First-principles data

| compound | symmetry | functional | result |
|---|---|---|---|
| Ti3Nb3Al2C4 | P-3m1, no. 164 | PET-OMat-S (machine-learned potential) | C44 127.2 GPa |
| SnZnSe2 | R3m | MACE-MPA-0+D3(BJ) (machine-learned potential) | C44 5.79 GPa; Poisson's ratio (Hill) 0.321 |